First-principles data

When the Re_Si defect in 4H-SiC (4H polytype, hexagonal Si site, charge state +1, 2 unpaired electrons, free-carrier scattering neglected, defect concentration 1×10²⁰ cm⁻³, T = 300 K, RTA) is calculated with PBEsol (partly with r2SCAN force constants) + T-matrix and Boltzmann transport (remark: the same calculation in r2SCAN missed its lab check on dopants that give free carriers; the defect's scattering is probably a little low; leaves out scattering by the defect's spin or reorientation; from a small supercell, whose images affect the defect strongly), the 50% accumulation frequency of the lattice thermal conductivity is 5.7 THz and the mean free path below which phonons carry 50% of the heat is 99 nm.